Calculated properties

Crystal & Symmetry & Case & Theory & Remark & Result \\
\hline
the reaction Ir(CH2CHCHCH2)* + O* → Ir* + CH2CHCHCH2O* on Ir(211) & - & - & harmonic transition-state theory on r²SCAN+rVV10//rev-vdW-DF2 & the same calculation in rev-vdW-DF2 missed its lab check on barriers; the saddle is only one stage's, and another may be higher; a much lower path may exist; DFT didn't follow the whole path & log10 of the forward rate constant in s⁻¹ at 200 °C, per site at unit coverages -19.5; log10 of the forward rate constant in s⁻¹ at 300 °C, per site at unit coverages -13.9; log10 of the forward rate constant in s⁻¹ at 400 °C, per site at unit coverages -10.0; log10(k_rev/s⁻¹) at 300 °C, per site at unit coverages -5.7 \\
niobium trialuminide & I4/mmm & Nb lattice sites left vacant at random, D0_22 phase, defects on 25% of Nb sites, or 6.2 per 100 total sites & DFT-PBEsol & - & typical Nb–Nb NN distance 3.79 angstrom; typical distance d(Nb–Al) to the closest Al atom 2.70 angstrom; typical Al–Al NN distance 2.68 angstrom \\
elemental ruthenium & P6_3/mmc & shear plane (11-22), shear direction [11-2-3], remaining stresses zero & DFT-PBEsol & the same calculation in r2SCAN missed its lab check & ideal shear strength (first maximum of the true stress) 24.9 GPa \\
aluminium nitride & - & P_N, charge +3, spin 1/2, about C1 symmetry, nucleus: Al with 4 N at 1.87 to 1.91 Å, 4.97 Å from the atom with the most spin & r²SCAN on HSE06 geometries & a lower, rearranged state exists & ²⁷Al CQ -3.57 MHz; integrated spin magnetization in the atom's Voronoi volume 0.008 electrons \\
CuAu-ordered Ga0.5Al0.5As & - & Au_Al, chemically ordered alloy, growth conditions giving the lowest formation energy, Δμ(Au) = 0 eV, Δμ(Al) = -1.17 eV with respect to elemental Au and Al & r²SCAN with HSE06 band edges & not checked against measurements & E_f(q = 0, EF = E_VBM) 1.74 eV; E_f(q = -1, EF = E_VBM) 2.37 eV; E_f(q = -2, EF = E_VBM) 3.43 eV; formation energy with the Fermi level at midgap 1.45 eV \\
bare Pt(111) & - & reaction Mo(PhEt)2 → C16H19Mo* + H* (by C-H scission; Mo(PhEt)2 = bis(ethylbenzene)molybdenum), 1.07 nm² cell, gas at 10 Pa & transition-state theory on rev-vdW-DF2//r²SCAN+rVV10 & this method missed its lab check on sticking probabilities; a structure isn't fully relaxed; crowded by its periodic images; its electronic state is in doubt; with estimated vibrations & log10 of the reaction probability at 250 °C 0.0 \\
H-passivated Si(100)-2×1 with each dimer atom bonded to one H & - & reaction SnCl4 → SnCl3* + Cl*, A = 1.18 nm², P = 10 Pa & transition-state theory on rev-vdW-DF2//r²SCAN+rVV10 & this method missed its lab check on sticking probabilities; with estimated vibrations & lg(r_net / s⁻¹) per site, competing pathways excluded, T = 150 °C -14.8; lg(r_net / s⁻¹) per site, competing pathways excluded, T = 250 °C -11.9; lg(r_net / s⁻¹) per site, competing pathways excluded, T = 350 °C -9.9; lg(r_net / s⁻¹) per site, competing pathways excluded, T = 450 °C -8.5 \\
EtOH adsorbed on aminated monoclinic HfO2(001), with 3.8 bridging NH2 and 3.8 bridging OH per nm² & - & adsorbed without dissociation, 0.95/nm² & RPA+rSE@PBEsol//r²SCAN+rVV10 & not checked against measurements; the surface is metastable, as it has a lower form & adsorption energy (negative if bound) -1.10 eV \\
interstitial chlorine in amorphous indium zinc oxide (In:Zn = 1:2) & - & at a site where it rests at charge -1 as a chloride ion, with Cl bonded to Zn at 2.30 Å, Zn at 2.43 Å, Zn at 2.46 Å, In at 2.92 Å, Fermi level at the conduction band minimum, against ½Cl2 & DFT-r2SCAN & a learned potential made the glass; not checked against measurements; one site in one model; includes a lasting rearrangement of the glass & E_f (q = -1) -0.49 eV \\
gas-phase dissociative electron attachment e⁻ + AlHMe2 → AlHMe + CH3⁻ & - & - & r²SCAN-D4//ωB97X-D3(BJ) & not checked against measurements & thermochemical threshold Eth(0 K) 3.38 eV \\
ligand-exchange pathway from WCl6 + BH3 to WHCl5 + BH2Cl in the gas phase & - & - & PW6B95-D3(BJ)//ωB97X-D3(BJ) & not checked against measurements & ΔH of reaction at 298 K -14.6 kJ/mol \\
5-layer stack of MoS2 in AbA BcB CaC AbA CaC stacking & - & registry given bottom first, anions in caps & r²SCAN+rVV10 & not checked against measurements & VB edge position at Γ relative to E_vac on the upper side -5.507 eV; VBM weight on layer 1 from the bottom 1 %; VBM weight on layer 2 from the bottom 12 %; VBM weight on layer 3 from the bottom 36 %; VBM weight on layer 4 from the bottom 41 %; VBM weight on layer 5 from the bottom 10 % \\
pristine TiN(100) & - & N atom (bonded to 3 C, and to Ti of the surface) of intact adsorbed NEt3, adsorbed at an areal density of 0.86/nm² & PBEsol ΔSCF on r²SCAN+rVV10 geometries & not checked against measurements; the hole is probably overscreened in this small cell & core-level N 1s binding-energy shift (relative to N bonded to 3 C in gaseous NEt3, after adding the adsorbate-free surface's work function) -0.46 eV \\
LaCu2 intermetallic & P6/mmm & structure optimized with r2SCAN & DFT-PBEsol & - & average carrier speed at the Fermi level 6.02 ×10⁵ m/s \\
near-interface oxygen vacancy in a-SiO2/a-InGaZnO4 & - & a-InGaZnO4, 4.3 Å from interface 2, 4-Zn-bonded site, EF at a-InGaZnO4 VBM, chemical potential from the O2 molecule & DFT-r2SCAN & one site in one model; not checked against measurements & E_f (q = +1) 3.00 eV \\
wurtzite GaN co-doped with Mg (8.33% of cation sites) and Ti (8.33% of cation sites) & - & σ = 0, single SQS configuration, Ga40Mg4Ti4N48 & DFT-PBEsol & not checked against measurements & longitudinal acoustic velocity along c (open circuit) 7.67 km/s \\
NiCl2(10-14) & - & reaction Ni(N2H4)* + N2H4(g) → Ni(N2H4)2* at a top Ni atom (originally bonded to 5 Cl), periodic surface cell, 1.44 nm² in area & RPBE//r²SCAN+rVV10 & not checked against measurements & ligand uptake energy (negative = exothermic) -0.67 eV \\
freestanding ZrO2 membrane with (011) faces and 8 cation layers, derived from the polar oIII polymorph (Pca2_1) & - & polar direction [001], 1×2 periodicity, OH⁻/H⁺ adsorbed on the positive/negative surface, 1 of each ion per 76 Å² cell & LDA on r²SCAN+rVV10 geometries & not checked against measurements; sensitive to the arrangement of H & vacuum level difference between the polar faces (positive minus negative) -0.09 eV \\
gas-phase reaction HfCpCl3 → HfCpCl2 + Cl & - & - & a collision-limit estimate on r²SCAN-D4//PBE0-D3(BJ) & not checked against measurements & log10 k∞ (s⁻¹), upper bound, 200 °C -35.8; log10 k∞ (s⁻¹), upper bound, 300 °C -26.4; log10 k∞ (s⁻¹), upper bound, 400 °C -19.9 \\
[Ti(H2O)7]⁴⁺ ion in water & - & capped trigonal prismatic, singlet & B3LYP-D4/C-PCM with 12 explicit outer waters & - & average Ti–OH₂ bond length 2.037 angstrom; mean H-bond count with outer waters (solute as donor) 13; mean count of accepted hydrogen bonds from outer-sphere water 0.0 \\
Ru2Al3 intermetallic & I4/mmm & structure type Os2Al3, tensile axis ∥ [001], other σij = 0 & DFT-r2SCAN & - & lateral strain in the [100] direction at 1% elongation -0.3 %; lateral strain in the [100] direction at 2.5% elongation -0.6 %; lateral strain in the [100] direction at 5% elongation -1.2 %; lateral strain in the [100] direction at 7.5% elongation -1.8 %; lateral strain in the [100] direction at 10% elongation -2.3 %; lateral strain in the [100] direction at 12.5% elongation -2.8 % \\
α-cristobalite SiO2(101) with a single-silanol density of 4.9 × 10^14 cm⁻² & - & etch step (*O)2SiF2 + HCl(g) → (*O)SiClF2 + *OH (HCl breaking the Si-O back bond; once the site has reacted with 1 HF), periodic surface cell, 1.63 nm² in area & rev-vdW-DF2//r²SCAN+rVV10 & not checked against measurements & energy of adsorption before the reaction step (negative if bound) -0.48 eV; ΔE from the separated reactants to the product 0.22 eV; energy of reaction at the most stable site found, referenced to the separated reactants 0.04 eV \\
gaseous NiHCl & - & name: chlorohydridonickel & binary-encounter-Bethe (BEB) theory on Hartree-Fock orbitals with an ωB97M-V threshold & not checked against measurements; Hartree-Fock's electronic state may differ from DFT's & total ionisation cross section σ_ion for 100 eV electrons 6.43 Å²; total ionisation cross section σ_ion for 200 eV electrons 5.27 Å²; total ionisation cross section σ_ion for 500 eV electrons 3.29 Å²; total ionisation cross section σ_ion for 1000 eV electrons 2.07 Å² \\
a-InGaZnO (In:Ga:Zn = 5:1:6) with one O atom replaced by Cl & - & O site originally coordinated by Ga (1.87 Å) and three Zn (2.02, 2.10 and 2.14 Å) & DFT-r2SCAN & a learned potential made the glass; not checked against measurements; one site in one model; may include the glass's own relaxation; in a larger cell the conduction band may take its electrons & transition level ε(1-/1+) measured down from the CBM -0.94 eV \\
gas-phase dissociative electron attachment e⁻ + SiH3CH2SiH2Me → CH3SiH2CH2SiH2⁻ + H & - & parent molecule: 1,3-disilabutane & PBE0-D3(BJ)//ωB97X-D3(BJ) & not checked against measurements & thermochemical threshold Eth(0 K) 2.38 eV \\
cyclo[CH2CH2CH2CHCH]* → cyclo[CH2CH2CHCHCH]* + H* on the Al-terminated (100) surface of RuAl & - & - & rev-vdW-DF2 & not checked against measurements & ΔrE for separately adsorbed species 0.23 eV \\
polar o-HfO2 with 12.5% of the cations replaced by Gd and 3.12% of the O sites left vacant as compensation & - & (001)-oriented film at 0% biaxial strain, single Hf28Gd4O62 special quasirandom structure & r²SCAN+rVV10 & - & average Born effective charge of Gd 4.00 e; average Born effective charge of Hf 5.14 e; average Born effective charge of O -2.58 e \\
electron-impact ion-pair formation from gas-phase TiCl2(NH2) giving TiCl(NH2)⁺ and Cl⁻ & - & - & PBE0-D3(BJ)//ωB97X-D3(BJ) & not checked against measurements & thermochemical threshold Eth(0 K) 8.43 eV \\
amorphous InGaZnO4 (cooled at 3 K/ps) & - & In atom (bonded to 4 O and 1 H; to 5 O without the defect; 1.96 Å from the defect) at an O vacancy holding two H (charge +2; as one H on metal and a hydroxyl; the missing O was bonded to 1 In, 1 Ga and 1 Zn; nearest metals In at 2.0 Å, Ga at 2.0 Å, Zn at 2.5 Å, Zn at 2.9 Å and Ga at 2.9 Å) & DFT-r2SCAN & such values missed their lab check, which had only other elements; a learned potential made the glass & ¹¹⁵In quadrupolar coupling constant C_Q -215 MHz; EFG tensor asymmetry 0.50 \\
amorphous InGaZnO_x (In/Ga/Zn molar ratio 10/1/1) & - & Ga atom (bonded to 4 O; 3.46 Å from the defect) at interstitial H (charge -1; as a hydroxyl; nearest metals Ga at 2.4 Å, In at 2.4 Å, Zn at 2.6 Å, In at 2.8 Å and In at 3.1 Å) & HSE06 on r²SCAN geometries & such values missed their lab check; a learned potential made the glass; metals trap two of the electrons, and in HSE06 such forms are almost never as stable as charge +1; includes a lasting rearrangement of the glass; the sign means little, as η is near 1 & NQCC C_Q for Ga-71 -17.3 MHz \\
gas-phase dissociative electron attachment e⁻ + MgCl(OtBu) → MgCl + OtBu⁻ & - & - & r²SCAN-D4//ωB97X-D3(BJ) & not checked against measurements & thermochemical threshold Eth(0 K) 2.16 eV \\
aqueous conversion of [WO2(OH)2(H2O)2] and C3H4O4 into [WO2(C3H3O4)(OH)(H2O)] with elimination of 2 H2O & - & ligand, in any protonation state: malonate & DLPNO-CCSD(T)/CBS//B3LYP-D4 plus ωB97M-V/SMD solvation with no outer waters & not checked against measurements, and ωB97M-V/SMD's mean absolute error on binding constants is 8.1 log units & log K at 25 °C 1.7 \\